Calculated properties

Formula & Space group & Case & Method & Computed band gap [eV] \\
\hline
VCuRb$_{2}$S$_{4}$ & #70 & geometry from r2SCAN plus rVV10 nonlocal correlation & QSGW & 2.8 \\